{"formula": "amorphous In-Zn mixed oxide with a molar In-to-Zn ratio of 5:1", "case": "O atom (neighbours Zn at 2.00 Å (which has 4 O), In at 2.03 Å (5 O), In at 2.23 Å (6 O), In at 2.39 Å (6 O); 2.11 Å from the defect) at an O vacancy (charge +2; the missing O was bonded to 4 In; nearest metals In at 1.8 Å, In at 2.4 Å, In at 2.9 Å, In at 3.0 Å and Zn at 3.2 Å)", "xc": "LAK ΔSCF on r2SCAN geometries", "remark": "not checked against measurements; a learned potential made the glass; without the cell's charged background, about 0.2 eV higher per unit of positive charge", "E_B(O 1s) − ⟨E_B(O 1s, defect-free film)⟩ [eV]": 0.30}
{"formula": "α-quartz SiO2", "sg": "P3221", "case": "Al on Si's site next to interstitial F, net spin 0 μB at charge 0 and 1 μB at charge -1", "xc": "HISS", "remark": "the same atoms are lower as another defect; a lower electronic state was found; one vibration describes it poorly; such values missed their lab check", "Huang–Rhys factor for lattice relaxation after the charge-state change -1 → 0, evaluated in charge state 0": 62, "effective vibrational energy ħΩ of the charge 0 state along the 0/-1 configuration coordinate [meV]": 57, "Huang–Rhys factor for lattice relaxation after the charge-state change 0 → -1, evaluated in charge state -1": 110, "effective vibrational energy ħΩ of the charge -1 state along the 0/-1 configuration coordinate [meV]": 48}
{"formula": "pristine (001) facet of C54-type TiSi2", "case": "surface Ti atom (bonded to H and 8 Si, and to C of the adsorbate; level with the adsorbate-free surface's top heavy atom) beside intact adsorbed Ta(NtBu)(NEt2)3, coverage 0.64 per nm²", "xc": "RPBE ΔSCF on r2SCAN+rVV10 geometries", "remark": "its lab check passed, but had no case like this; the thin slab distorts; the surface is metastable, as it has a lower form; partly dissociated, with a bond stretched by over 18%; its calibration, in a metal, may not carry over; at best metastable, as a reacted form is lower; a bond of the surface opens", "Ti 2p3/2 binding energy (referenced to the Fermi level, calibrated to one measured line) [eV]": 453.74}
{"formula": "reaction 2 Ni(iPr-dad)2(g) + 3 AlH3(N(CH3)3)(g) → Ni2Al3(s) + 3 N(CH3)3(g) + 32/3 CH3CCH(g) + 19/6 H2(g) + 8 NH3(g)", "case": "iPr-dad: 1,4-diisopropyl-1,4-diazabutadiene", "xc": "r2SCAN+rVV10//rev-vdW-DF2", "remark": "this method missed its lab check, putting depositions too far uphill", "ΔE_elec of reaction [eV]": 17.81, "Gibbs free energy change at 200 °C for gaseous reactants and products each at 1 bar [eV]": 0.99, "Gibbs free energy change at 300 °C for gaseous reactants and products each at 1 bar [eV]": -2.24, "Gibbs free energy change at 400 °C for gaseous reactants and products each at 1 bar [eV]": -5.45}
{"formula": "the aqueous cleavage of the Si-N bond of SiF3-NHBH2 (a cluster model of SiBN) by H3PO4", "case": "3 further explicit waters, etchant at 1 mol/L, associative path", "xc": "ωB97M-V/C-PCM//B3LYP-D4", "remark": "this method missed its lab check; ωB97M-V's Si-N barriers are far below those from measured etch rates", "activation free energy at 25 °C (largest rise from the reactants or any earlier minimum) [kJ mol⁻¹]": 71.3, "log10 k (Eyring, per bond, k in s⁻¹, 25 °C, 1 M etchant)": 0.3}
{"formula": "alpha-alumina", "case": "C-F pair (C_Al–F_O), charge +3, C1 symmetry, atom: the defect's F, with 3 Al as neighbours", "xc": "r2SCAN", "highest single-atom vibrational wavenumber with all other atoms frozen [cm⁻¹]": 465, "single-atom vibrational frequency along the axis of intermediate stiffness with all other atoms frozen [cm⁻¹]": 359, "ν̃_E (softest axis, all other atoms fixed) [cm⁻¹]": 311}
{"formula": "transition-state structure for B diffusing into the Mo(111) slab", "case": "1.9 B atoms/nm², between its most stable site on the surface and that up to 2.15 Å deep", "xc": "rev-vdW-DF2", "remark": "a whole plane shifted sideways, so it may depend on the slab's size", "perpendicular height of boron measured from the outermost atoms of the clean surface [Å]": -1.84, "closest boron–molybdenum contact distance [Å]": 2.07, "Bader charge of the boron atom [e]": -0.72}
{"formula": "non-crystalline In–Ga–Zn oxide with [In]:[Ga]:[Zn] = 2:1:3", "case": "In atom (with a share of the trapped electrons; neighbours O at 2.23, 2.25, 2.32 and 2.40 Å; nearest metal Zn at 2.98 Å; 1.75 Å from the defect) at an O vacancy holding one H (charge -1; as H on metal; the missing O was bonded to 2 In and 2 Zn; nearest metals Zn at 1.5 Å, In at 1.7 Å, Zn at 2.1 Å, In at 2.5 Å and In at 3.5 Å)", "xc": "r2SCAN", "remark": "a learned potential made the glass; it may ionize in a larger cell; metals trap two of the electrons, and in HSE06 such forms are almost never as stable as charge +1", "defect-induced increase in the s-electron population of the atom's sphere": 0.23}
{"formula": "SiH3Cl adsorbed on Si-terminated NiSi2(111) precovered with 15.6 Ni per nm²", "case": "1.15 nm² cell", "xc": "r2SCAN+rVV10//rev-vdW-DF2", "remark": "the same calculation in rev-vdW-DF2 missed its lab check on clean surfaces", "adsorbate binding energy (negative = attractive) [eV]": -2.18}
{"formula": "cubic C (carbon)", "sg": "Fd-3m, #227", "case": "Be-vacancy pair (Be_C–V_C), charge -3, spin 1/2, about Cs symmetry", "xc": "HSE06", "total beryllium spin population [electrons]": -0.01, "total carbon spin population [electrons]": 1.00}
{"formula": "Zn_Cu in a-Cu50Zr50", "case": "mean over sites", "xc": "RPBE on r2SCAN geometries", "remark": "not checked against measurements; a learned potential made the glass; only 1 site gave a value; sites were chosen for an easy hop of the host's atom", "impurity–vacancy binding energy with a neighboring V_Cu (positive values mean attraction) [eV]": 0.02}
{"formula": "Sb_2/1T-SnS2 (monolayer)", "case": "lowest form found, unreacted with the surface", "xc": "HSE06+D3(BJ)//r2SCAN+rVV10", "remark": "the same calculation in r2SCAN+rVV10 missed its lab check", "−E_form per atom of the adsorbed cluster, relative to isolated adatoms (positive = stable) [eV]": 0.81, "single-atom removal energy, referenced to an isolated adatom on the surface [eV]": 1.61, "cohesive energy per atom of the adsorbed cluster, including its bonding to the surface, vs. free atoms (positive = bound) [eV]": 1.65}
{"formula": "non-crystalline In–Ga–Zn oxide with [In]:[Ga]:[Zn] = 5:1:6", "case": "O atom (bonded to 1 In and 3 Zn; 3.83 Å from the defect) at an O vacancy holding one H (charge -1; as H on metal; the missing O was bonded to 1 In and 2 Zn; nearest metals Zn at 1.9 Å, Zn at 2.0 Å, In at 2.4 Å, In at 2.7 Å and Zn at 2.8 Å)", "xc": "r2SCAN", "remark": "such values missed their lab check; a learned potential made the glass; metals trap two of the electrons, and in HSE06 such forms are almost never as stable as charge +1", "oxygen-17 quadrupolar coupling C_Q [MHz]": -1.74, "electric-field-gradient (EFG) asymmetry η": 0.52}
{"formula": "Co(tmeda)Cl2 + OH → Co(CH3N(CH2)CH2CH2N(CH3)CH3)Cl2 + H2O in the gas phase", "case": "tmeda: tetramethylethylenediamine", "xc": "ωB97X-D3(BJ)", "remark": "spin-contaminated", "Hirshfeld partial charge on the Co atom of the first product [e]": 0.19}
{"formula": "non-crystalline In–Ga–Zn oxide with [In]:[Ga]:[Zn] = 3:1:1", "case": "O atom (neighbours Zn at 2.18 Å (which has 5 O), In at 2.18 Å (5 O), In at 2.19 Å (6 O), In at 2.41 Å (5 O); 3.36 Å from the defect) at an O vacancy with one H 2.8 Å away (charge -1; as H on metal; the missing O was bonded to 3 In and 1 Ga; the metals nearest to the vacant site are Ga at 1.4 Å, In at 2.0 Å, In at 2.5 Å, In at 3.6 Å and Ga at 3.9 Å)", "xc": "r2SCAN", "remark": "not checked against measurements; a learned potential made the glass; metals trap two of the electrons, and in HSE06 such forms are almost never as stable as charge +1; without the cell's charged background, about 0.2 eV higher per unit of positive charge; with the core hole its sign may differ", "O 1s XPS binding energy shift (initial-state approximation) referenced to the mean of all O sites in the defect-free film [eV]": 0.07, "defect-induced initial-state shift in the O 1s binding energy of the same atom [eV]": 0.46}
{"formula": "bare Si(111), with adatoms and rest atoms (2×2)", "case": "surface Si atom (bonded to 3 Si, and to Br of the adsorbate; 0.2 Å above the adsorbate-free surface's top heavy atom) beside reacted HBr (split into Br (on Si) and H (on Si)), coverage 0.65 per nm²", "xc": "r2SCAN ΔSCF on r2SCAN+rVV10 geometries", "remark": "its lab check passed, but had no case like this; the real surface's full reconstruction is left out; other products may be lower", "Si 2p3/2 core-level binding energy (CLBE, from the surface's pre-adsorption vacuum level, aligned to one measured peak) [eV]": 105.01, "Si 2p3/2 chemical shift referenced to the substrate's own Si 2p3/2 line [eV]": 0.94, "initial-state term of ΔE_B(Si 2p3/2) relative to the substrate line [eV]": 0.98, "relaxation contribution to the Si 2p3/2 chemical shift with respect to the substrate peak [eV]": -0.04}
{"formula": "rutile SnO2", "sg": "P42/mnm", "case": "In on Sn's site next to In on Sn's site, charge +1, spin 3/2, about C1 symmetry, nucleus: Sn with 6 O at 2.01 to 2.17 Å, 3.79 Å from the atom with the most spin", "xc": "HSE06", "remark": "a lower, rearranged state exists; a state with opposed spins is lower; the ground state is unsure; the isotropic part lacks core polarization", "smallest-magnitude principal value of the ¹¹⁹Sn hyperfine tensor [MHz]": 34.4, "A(¹¹⁹Sn) principal value (middle in magnitude) [MHz]": 36.8, "principal ¹¹⁹Sn hyperfine coupling constant of largest magnitude [MHz]": 41.1}
{"formula": "non-crystalline In–Ga–Zn oxide with [In]:[Ga]:[Zn] = 2:1:1", "case": "O atom (bonded to 1 In and 2 Ga at 1.82 to 2.11 Å), defect-free, quenched sample 8", "xc": "r2SCAN with semicore states", "remark": "such values missed their lab check; a learned potential made the glass", "oxygen-17 quadrupolar coupling C_Q [MHz]": 6.14}
{"formula": "non-crystalline In–Ga–Zn oxide with [In]:[Ga]:[Zn] = 1:3:6", "case": "metal with a share of the trapped electrons at an O vacancy holding one H (charge -1; with two electrons trapped on metals)", "xc": "r2SCAN ΔSCF", "remark": "not checked against measurements; a learned potential made the glass; without the cell's charged background, about 0.2 eV higher per unit of positive charge; most sites may ionize in a larger cell; some sites aren't minima in HSE06; some sites include a lasting rearrangement of the glass; most sites are probably less stable than at charge +1", "In 3d BE shift vs. the defect-free film's In mean (average of 8 In sites) [eV]": -0.64, "min. ΔBE(In 3d) (8 In sites, vs. mean In BE of the defect-free film) [eV]": -0.99, "ΔBE(In 3d) relative to the In mean in the defect-free film (max of 8 In sites) [eV]": -0.16}
{"formula": "aqueous cleavage of the Ti-N bond of Ti(OOH)(OH)2-NHTi(OH)3 (a cluster model of titanium nitride in peroxide) by F⁻", "case": "3 further explicit waters, etchant at 1 mol/L, a path on which the metal first binds the new group", "xc": "LC-ωPBE-D3(BJ)/SMD//B3LYP-D4", "remark": "this method missed its lab check; the change with temperature is unreliable; the metal has fewer neighbors than in many solids, so may react far more easily than its film; the metal may hold too few waters; ωB97M-V's barriers on metals are below measured ones; forms with a further bridge, which can be much lower, were left out", "log10 k (Eyring, per bond, k in s⁻¹, 80 °C, 1 M etchant)": 6.1}
{"formula": "anatase titanium dioxide", "sg": "I41/amd, #141", "case": "Ni-on-Ti substitution, charge +1, spin 1/2, about Cs symmetry, nucleus: Ti with 6 O at 1.87 to 2.39 Å, 2.39 Å from the atom with the most spin", "xc": "r2SCAN on HSE06 geometries", "remark": "a lower, rearranged state exists", "spin-up minus spin-down electron count in the atom's Voronoi cell [electrons]": -0.008}
{"formula": "OH-terminated m-HfO2(-111) (terminal OH: 2.3 nm⁻², bridging OH: 2.3 nm⁻²)", "case": "C atom (bonded to 3 H and N) of intact adsorbed HNEtMe, coverage 0.76 per nm²", "xc": "HSE06 ΔSCF on r2SCAN+rVV10 geometries", "remark": "not checked against measurements", "core-level C 1s binding-energy shift (relative to C bonded to 3 H and N in gaseous HNEtMe) [eV]": -0.71}
{"formula": "gaseous Zn(CH2Ph)Cl", "case": "name: (benzyl)chlorozinc", "xc": "G0W0@ωB97X-D3(BJ)//ωB97X-D3(BJ)", "remark": "not checked against measurements", "E_B of occupied level 20 (numbered from the HOMO, degenerate levels grouped) [eV]": 24.2, "E_B of occupied level 21 (numbered from the HOMO, degenerate levels grouped) [eV]": 24.3, "E_B of occupied level 22 (numbered from the HOMO, degenerate levels grouped) [eV]": 26.5}
{"formula": "C vacancy-H complex in the near-interface region of SiO2 on polar faces of 4H-SiC", "case": "3.8 Å into the 4H-SiC from interface 1, the Si face, (0001), of 4H-SiC against SiO2", "xc": "HSE06", "remark": "one site in one model; not checked against measurements", "binding energy (positive if bound) relative to interstitial H 7.0 Å into the 4H-SiC, Fermi level at the VBM of 4H-SiC [eV]": 0.87, "binding energy (positive if bound) relative to interstitial H 7.0 Å into the 4H-SiC, Fermi level at mid-gap of 4H-SiC [eV]": 2.62}
{"formula": "[TiO(C2H4O2)2(H2O)3]²⁺ in aqueous solution", "case": "octahedral, singlet, ligand bound by 2 carboxyl O, protonated at carboxyl O ×2; ligand, in any protonation state: acetate", "xc": "ωB97M-V/SMD//B3LYP-D4 with 12 explicit outer waters", "total IAO charge on the outer water molecules [e]": 0.67}
{"formula": "gaseous EtSH", "case": "name: ethanethiol", "xc": "binary-encounter-Bethe (BEB) theory on G0W0 levels//ωB97X-D3(BJ)", "remark": "not checked against measurements", "total electron impact ionisation cross-section at 10 eV [Å²]": 0.127, "total electron impact ionisation cross-section at 12 eV [Å²]": 0.549, "total electron impact ionisation cross-section at 15 eV [Å²]": 1.67, "total electron impact ionisation cross-section at 20 eV [Å²]": 4.06, "total electron impact ionisation cross-section at 30 eV [Å²]": 7.44, "total electron impact ionisation cross-section at 50 eV [Å²]": 9.95}
{"formula": "the reaction H2* → 2 H* on Rh(211) precovered with 2.2 acac per nm²", "case": "1.78 nm² cell, acac: acetylacetonate", "xc": "harmonic transition-state theory on r2SCAN+rVV10//rev-vdW-DF2", "remark": "the same calculation in rev-vdW-DF2 missed its lab check on clean surfaces' barriers; the slab's lower magnetic state isn't used", "log10(k_rev/s⁻¹) at 300 °C, per site at unit coverages": 6.9, "log₁₀ of the reaction probability per gas-surface collision at 300 °C, without blocking by the layer": 0.0}
{"formula": "Sn in bcc W at the Σ = 3 symmetric tilt boundary, GB plane (111), rotation axis [1-10]", "case": "one solute atom per 0.70 nm²", "xc": "r2SCAN", "remark": "only its sign was checked against measurements", "Rice-Wang ΔW_sep per solute, most favorable free-surface site on either side of the fracture (< 0 embrittling) [eV]": -1.97, "ΔW_sep per unit area with the solute on its preferred fracture surface, at the most stable site [J m⁻²]": -0.45}
{"formula": "α-PbO2 form of TiO2 co-doped on the Ti sublattice with 4 Zn and 8 Sb per 12 formula units", "case": "lowest arrangement found, stress-free, space group P-1", "xc": "r2SCAN+rVV10", "remark": "not checked against measurements; the α-PbO2-type cell's phonons weren't tested", "average bond length at the Sb sites [Å]": 1.989, "effective co-ordination number of antimony": 5.8, "average bond length at the Zn sites [Å]": 2.080, "effective co-ordination number of zinc": 5.8}
{"formula": "zircon (ZrSiO4)", "case": "Be_i migration, path: the lowest for long-range travel along one line, charge +2", "xc": "r2SCAN", "remark": "not checked against measurements", "migration energy E_m at ΔV/V_0 = -1.5% (hydrostatic) [eV]": 0.376, "migration energy E_m at ΔV/V_0 = +1.5% (hydrostatic) [eV]": 0.349, "activation energy for migration under -2% biaxial strain in the (001) plane [eV]": 0.423, "activation energy for migration under +2% biaxial strain in the (001) plane [eV]": 0.305, "E_m under [100] uniaxial stress at -1% strain (most favourable orientation) [eV]": 0.371, "E_m under [100] uniaxial stress at +1% strain (most favourable orientation) [eV]": 0.346}
{"formula": "first saddle point on the reaction path for Si–N bond breaking by water with H3PO4 assistance in the water-solvated SiN_x model cluster Si(OH)3-NHSiF3", "case": "3 further explicit waters, etchant at 1 mol/L, associative path; at this point: Si-O forms and H transfer", "xc": "B3LYP-D4/C-PCM", "Si–N distance to the leaving group [Å]": 1.897, "absolute value of the imaginary frequency [cm⁻¹]": 920, "Si···O distance for the bond being formed [Å]": 1.911, "∠(forming bond, bond to LG) [°]": 177}
{"formula": "ZrF4 (bulk)", "sg": "C2/c", "case": "etch reaction ZrF4(s) + 4 HNMe2(g) → Zr(NMe2)4(g) + 4 HF(g)", "xc": "RPBE//r2SCAN+rVV10", "remark": "only r2SCAN+rVV10 has a lab check's verdict", "overall reaction energy per removed atom [eV]": 5.71}